Simulation summary

| crystal | symmetry | method | magnetic moment [μB per atom] |
|---|---|---|---|
| intermetallic NiPd5In2 | P4/mmm | DFT (r2SCAN) | 0.00 |
| intermetallic ThIrCu | Pnma | DFT (r2SCAN) | 0.00 |
| intermetallic Nb2CoPd5 | P-4m2 | DFT (r2SCAN) | 0.00 |
| Cu2AgSbS4 | I-42m | r2SCAN+rVV10 | 0.00 |
| titanium tungsten oxide TiW2O6 | P42/mnm | r2SCAN+U | 0.00 |
| lanthanum bismuth oxide LaBiO2 | P-1 | r2SCAN+rVV10 | 0.00 |
| barium silver phosphide BaAgP | P-6m2 | HSEsol | 0.00 |
| Nb2Cu3N3S | Pc | r2SCAN+rVV10 | 0.00 |
| copper iridium oxide CuIr2O5 | P2/m | DFT (r2SCAN) | 0.00 |
| lanthanum nickel manganese nitride LaNiMn2N3 | I4/mmm | DFT (r2SCAN) | 0.01 |
| zirconium dinitrate oxide | P-31c | r2SCAN+rVV10 | 0.00 |
| Ga2Mg2PN5 | Cm | r2SCAN+rVV10 | 0.00 |
| AgSbSe | Pbca | r2SCAN+rVV10 | 0.00 |
| MgCu2SiTe4 | I-42m | DFT (r2SCAN) | 0.00 |
| beta-PbO2 | P42/mnm | DFT (r2SCAN) | 0.00 |
| Cd4SnAs4 | P-43m | r2SCAN+rVV10 | 0.00 |